Calculated properties

compound & space group & case & method & remark & vacancy–solute binding energy, positive for attraction [eV] \\
\hline
NiSi & Pnma, no. 62 & In diffusion by exchange with a vacancy, substitutional on the Si site, paired with a Si vacancy, b < a < c setting & PBEsol on r2SCAN geometries & not checked against measurements & 0.20 \\
TiTaN$_2$ & I4$_1$/amd, no. 141 & Co diffusion by exchange with a vacancy, ordered-alloy cell, substitutional defect at N as a complex with a N monovacancy & PBEsol on r2SCAN geometries & not checked against measurements & 0.54 \\